Calculated properties

| formula | space group | theory | result |
|---|---|---|---|
| Ca-Ir-Ag compound Ca₆Ir₂Ag | Immm | r²SCAN | average Ca Bader charge 1.18 e; average Ir Bader charge -2.63 e; average Ag Bader charge -1.81 e |
| Cu2GaAlS4 | I-42m | r²SCAN | single-crystal elastic constant C11 121 GPa; single-crystal elastic constant C12 76.5 GPa; single-crystal elastic constant C13 70.7 GPa; single-crystal elastic constant C33 118 GPa; single-crystal elastic constant C44 51.4 GPa; single-crystal elastic constant C66 55.8 GPa |
| Sc3Ga4Ge2 | P-62m | r²SCAN | real part of the dielectric constant at a wavelength of 633 nm -0.42; optical dielectric constant (imaginary part, 633 nm) 26 |
| AlPSe | P2₁/m | r²SCAN | r²SCAN energy gap without spin-orbit interaction 1.03 eV |
| TlAs₂O₆ | P-31m | r²SCAN | single-crystal elastic constant C11 265 GPa; single-crystal elastic constant C12 112 GPa; single-crystal elastic constant C13 40.0 GPa; single-crystal elastic constant C33 106 GPa; single-crystal elastic constant C44 20.4 GPa; single-crystal elastic constant C15 5.9 GPa |
| Rb2SnTe2Se | P-1 | r2SCAN+rVV10 | theoretical min. direct gap (incl. SOC) 1.67 eV |
| CsMgZn₃As₂P | Pmm2 | r2SCAN shifted to the HSE06 gap | refractive index along the a axis at 589 nm 3.38; RI at 589 nm (along b) 3.46; nc(589 nm) 3.23 |
| Sc-Hf-Rh compound Sc₂HfRh | Cmcm | r²SCAN | dNN(Hf–Rh) 2.65 Å; dNN(Sc–Rh) 2.70 Å |